Simulation summary

Compound, Space group, System, Method, Result
AlVSe4, I-4, "biaxial ε∥ = +2.4%, (001) plane", PET-OMAD-S+D3(BJ) (machine-learned potential), "energy relative to the unstrained cell 2.749 meV/atom; mean in-plane stress, positive in tension 0.744 GPa"
Mo4SSe7, Cm, "+1.6% strain along [010], no Poisson relaxation", PBE+D3(BJ), theoretical band gap 0.71 eV